[revPBE] Cu4Al (space group R-3m), (10-11) surface, 9.2 Å film: vacuum work function = 3.93 eV
[rev-vdW-DF2] ordered W0.6Mo0.4 (space group C2/m, monoclinic), (001) facet, 5.0 Å film: vacuum work function = 4.07 eV